DFT results

Cu2GaSSe2(110) surface [Cc], terminated by Se over Cu by r²SCAN → work function 5.8 eV
Ir3LaSi7(0001) surface [R-3c], terminated by half a plane of La over 3 Si by r²SCAN → work function 4.1 eV
O4PtSn(100) surface [I41md], terminated by O over PtSnO2 by r²SCAN → work function 6.8 eV
cubic strontium molybdate(IV) [Pm-3m], (310) face, terminated by 2 O over SrMoO by r²SCAN → work function 3.2 eV
Ba4CaSr8(10-11) surface [R-3m], terminated by Sr over Ba, Sr, Sr, Ba, Sr and Ca by r²SCAN → work function 2.5 eV
Fe3S(100) surface [I-4], terminated by Fe over S and Fe by r²SCAN → work function 4.3 eV
LuCoC2 [Amm2], (011) surface, ending in Co over C by r²SCAN → work function 4.1 eV
Ca5InPd2(110) surface [I4/mcm], terminated by 2 Ca over Ca2In2 by r²SCAN → work function 3.0 eV
HfRh3B [Pm-3m], (100) surface, ending in half a plane of HfRh over Rh2B by r²SCAN → work function 3.8 eV
Mn11Pd21(100) surface [P4/mmm], terminated by Mn4Pd4 over Mn2Pd6 by r²SCAN → work function 4.4 eV
YRh3Si2 [Imma], (101) surface, ending in half a plane of Rh over 2 Si by r²SCAN → work function 4.5 eV
Al2Pt5Y(001) surface [I4/mmm], terminated by YPt over 2 Pt by r²SCAN → work function 4.1 eV
CuGaRh2(111) surface [Fm-3m], terminated by Ga over Rh by r²SCAN → work function 4.7 eV
C4OTi5(10-11) surface [R-3m], terminated by Ti over C, Ti, O and C by r²SCAN → work function 3.7 eV
As2CaCu2Sr(0001) surface [P-3m1], terminated by half a plane of Ca over CuAs by r²SCAN (remark: The ionisation energy lies outside the usual range, so it may be wrong) → work function 1.6 eV
CoCrFeGe(101) surface [Imm2], terminated by Cr over Co by r²SCAN → work function 3.5 eV
In2LiRu(111) surface [Fm-3m], terminated by half a plane of Li over In by r²SCAN → work function 3.5 eV
α-Al11La3(011) surface, terminated by half a plane of Al over Al and La by r²SCAN → work function 3.9 eV
In2NSr6(110) surface [Fm-3m], terminated by 2 Sr over Sr2In2N by r²SCAN → work function 2.9 eV
PdSb3Zr2(001) surface [P-4m2], terminated by Sb over Zr by r²SCAN → work function 4.9 eV
AlC2Zr3 MAX phase(0001) surface, terminated by Zr over C by r²SCAN → work function 4.5 eV
LaCr2Si2C [P4/mmm], (100) surface, ending in LaCrC over CrSi2 by r²SCAN → work function 3.0 eV
chromium germanium carbide MAX phase(0001) surface [P63/mmc], terminated by Cr over C by r²SCAN → work function 4.2 eV
Er2Mg2Ru [I4/mmm], (001) surface, ending in Mg over Mg by r²SCAN → work function 3.4 eV